{"formula": "tetragonal LaOs2Ge2", "sg": "I4/mmm, no. 139", "case": "on the lattice of PuOs2Ge2", "xc": "MGGAC", "DOS within ~0.2 eV of EF [states/eV per atom]": 0.515}
{"formula": "Au2GeSe3", "sg": "Cmc21", "xc": "r²SCAN+D3(BJ)", "electron effective mass m* [m₀]": 0.34}
{"formula": "monoclinic C22H14N2", "sg": "P21/c, no. 14", "case": "at 3 GPa", "xc": "r²SCAN+D3(BJ)", "calculated VBM–CBM gap [eV]": 2.09}
{"formula": "TaTiN", "sg": "P4/nmm", "xc": "r²SCAN+rVV10", "DOS within ~0.2 eV of EF [states/eV per atom]": 0.773}
{"formula": "triclinic C6H16B2Cl4N2", "sg": "P-1, no. 2", "xc": "LDA", "calculated VBM–CBM gap [eV]": 5.86}
{"formula": "cubic TiTa2Mo", "sg": "Fm-3m, no. 225", "xc": "GGA-PBEsol", "lowest q = 0 optical phonon frequency ν_opt (minus sign if imaginary) [cm^-1]": 116.7}
{"formula": "trigonal PtSn4S8Se2", "sg": "P3m1, no. 156", "xc": "r²SCAN+rVV10", "E_form [eV/atom]": -0.54}
{"formula": "triclinic C10H10O4Te2", "sg": "P-1, no. 2", "xc": "HSE06+D3", "V/N [Å³/atom]": 11.6}
{"formula": "α-yttrium dicarbide", "case": "+3.6% shear strain between [100] and [001]", "xc": "vdW-DF", "DOS within ~0.2 eV of EF [states/eV per atom]": 0.260, "average vF [10⁵ m/s]": 9.119}
{"formula": "Ru2As3P", "sg": "Pm", "case": "-1.2% biaxial strain in the (001) plane", "xc": "HSE06", "a-axis lattice constant [Å]": 5.262, "lattice constant b [Å]": 2.902, "c [Å]": 6.129, "crystallographic density Dx [g/cm³]": 8.125, "mean NN distance [Å]": 2.370, "smallest first-neighbour distance of arsenic [Å]": 2.378}
{"formula": "tetragonal MgNi8", "sg": "I4/mmm, no. 139", "xc": "GGA-PBEsol", "DOS within ~0.2 eV of EF [states/eV per atom]": 1.558, "spin polarization around the Fermi energy [%]": -72.46, "largest single-site spin moment (m_max) [μ_B]": 0.542}
{"formula": "4H-GeC", "sg": "P63mc", "xc": "GFN1-xTB (tight binding)", "mh* (harmonic average over directions) [m₀]": 0.569}